Computed values

COOH* on Rh(111) with C5H5 preadsorbed at 1.3 nm⁻², A = 1.57 nm²
functional: optB88-vdW//rev-vdW-DF2
remark: the same calculation in rev-vdW-DF2 missed its lab check on clean surfaces
formation energy taking H<sub>2</sub>O(g), CH<sub>4</sub>(g) and H<sub>2</sub>(g) as reference states: 1.00 eV

CH3CHOH adsorbed on Ir(111) precovered with 2.5 Me-amd per nm², 1.61 nm² cell, Me-amd: N,N'-dimethylacetamidinate
functional: rev-vdW-DF2
remark: this method missed its lab check on clean surfaces
formation energy taking CH<sub>4</sub>(g), H<sub>2</sub>O(g) and H<sub>2</sub>(g) as reference states: 1.36 eV

interstitial H near the interface of Al2O3 on cation-terminated In0.5Ga0.5As(001), 0.4 Å into the amorphous Al2O3 from interface 1, the upper cation-terminated (001) face of In0.5Ga0.5As against Al2O3, bonded to 1 O at charge +1, bonded to 1 In at charge -1, Fermi level at the VBM of In0.5Ga0.5As, against H2 molecules
functional: r²SCAN
remark: one site in one model; includes a wider rearrangement of the stack; not converged with the cell's size; not checked against measurements
defect formation energy E<sub>f</sub> for q = -1: 1.24 eV

adsorbed Al(CH<sub>3</sub>)<sub>3</sub>Cl on θ-CuAl<sub>2</sub>(101) with mixed Al/Cu termination
functional: optB88-vdW//rev-vdW-DF2
remark: the same calculation in rev-vdW-DF2 missed its lab check
formation energy taking Al(s), CH<sub>4</sub>(g), HCl(g) and H<sub>2</sub>(g) as the reference states: -0.45 eV

adsorbed CH<sub>2</sub>C(O)CHC(CH<sub>2</sub>)O on Al/Ru-terminated RuAl(110)
functional: rev-vdW-DF2
remark: this method missed its lab check
formation energy taking CH<sub>4</sub>(g), H<sub>2</sub>O(g) and H<sub>2</sub>(g) as reference states: 4.33 eV

CH<sub>2</sub>OH* on Ru(0001) with C5H5 preadsorbed at 1.9 nm⁻², A = 1.59 nm²
functional: RPBE//rev-vdW-DF2
remark: the same calculation in rev-vdW-DF2 missed its lab check on clean surfaces
formation energy taking CH<sub>4</sub>(g), H<sub>2</sub>O(g) and H<sub>2</sub>(g) as reference states: 2.00 eV

near-interface V_Ge in a SiO<sub>2</sub>/Si<sub>0.75</sub>Ge<sub>0.25</sub>(110) stack (Si<sub>0.75</sub>Ge<sub>0.25</sub> strained to the Si lattice), 2.8 Å into the Si0.75Ge0.25 from interface 1, at a site bonded to 4 Si, Fermi level at the VBM of Si0.75Ge0.25, against Ge
functional: r²SCAN
remark: one site in one model; includes a wider rearrangement of the stack; not converged with the cell's size; not checked against measurements
defect formation energy E<sub>f</sub> for q = 0: 3.83 eV

Zr(N(CH3)2)Cp adsorbed on Al-terminated D023-ZrAl3(110)
functional: RPBE//rev-vdW-DF2
remark: the same calculation in rev-vdW-DF2 missed its lab check
formation energy taking Zr(s), CH<sub>4</sub>(g), NH<sub>3</sub>(g) and H<sub>2</sub>(g) as the reference states: 6.31 eV

NH<sub>2</sub>NH on the (321) surface of molybdenum precovered with 6.3 iodine atoms per nm², A = 1.11 nm²
functional: r²SCAN+rVV10//rev-vdW-DF2
remark: the same calculation in rev-vdW-DF2 missed its lab check on clean surfaces
E<sub>f</sub> (vs. NH<sub>3</sub>(g), H<sub>2</sub>(g)): 0.33 eV
adsorption energy relative to that on the clean surface (positive = destabilized): 0.68 eV

adsorbed CHNC on Co/Si-terminated CoSi<sub>2</sub>(110)
functional: optB88-vdW//rev-vdW-DF2
remark: the same calculation in rev-vdW-DF2 missed its lab check
formation energy taking CH<sub>4</sub>(g), NH<sub>3</sub>(g) and H<sub>2</sub>(g) as reference states: 3.56 eV